DFT results

r2SCAN+rVV10 predicts that triclinic Co₂O₂(OH)₂·H₂O (space group P1) (no spin) has a volume per atom of 8.1 Å³/atom.

r2SCAN+U gives monoclinic Ba₂CoFeO₆ (space group Cc) a calculated lowest direct bandgap of 0.83 eV.